Crystal & Symmetry & System & Theory & Remark & e²qQ/h (⁹¹Zr) [MHz] & Voronoi atomic spin population ρ [electrons] \\
\hline
monoclinic ZrO$_2$ & - & V$_{\mathrm{O}}$–Sr$_{\mathrm{Zr}}$ pair, charge +1, spin 1/2, on the O site with 3 Zr at a mean 2.09 Å, about C1 symmetry, nucleus: Zr with 7 O at 2.04 to 2.19 Å, 2.17 Å from the atom with the most spin & DD-PBE0 on HSE06 geometries & this charge is never the stable one & -25.6 & -0.015 \\
HfZrO$_4$ & Pc, No. 7 & Y$_{\mathrm{Zr}}$–La$_{\mathrm{Hf}}$ pair, polar orthorhombic phase, Hf and Zr in alternate (001) planes, charge -1, spin 1/2, about C1 symmetry, nucleus: Zr with 7 O at 2.04 to 2.22 Å, 3.19 Å from the atom with the most spin & DD-PBE0 on HSE06 geometries & this charge is never the stable one; the defect's images may have set the spin's place & 19.0 & -0.006 \\